uncovered, distorted (100) face of TaN in its cubic phase, N atom (bonded to 2 C and Hf, and to Ta of the surface; N-C 1.47 Å, N-Hf 2.29 Å, N-surface Ta 2.30 Å; one of 2 alike) of intact adsorbed Hf(NMe2)4, coverage 0.65 per nm² | r²SCAN ΔSCF on r²SCAN+rVV10 geometries (remark: its lab check passed, but had no case like this; the thin slab distorts; the surface is metastable, as it has a lower form; the slab is probably too thin, so it may be 0.4 eV off) | initial-state part of the N 1s shift (relative to the substrate's own line) -0.48 eV
(111)-oriented TiN with one NH on every N site of the next growth layer, N atom (in C6H18N3Ti; bonded to 2 C and Ti; accepting an H bond from N; one of 2 alike) of the adsorbed product of the step N-Ti(NEtMe)3* + NH3 → N-Ti(NH2)(NEtMe)2* + HNEtMe (earlier: Ti(NEtMe)4 binds at N-H and loses NEtMe as HNEtMe), coverage 1.08 per nm² | r²SCAN ΔSCF on r²SCAN+rVV10 geometries (remark: its lab check passed, but had no case like this; an idealized termination; the product may have lower forms) | initial-state part of the N 1s shift (relative to the substrate's own line) -0.56 eV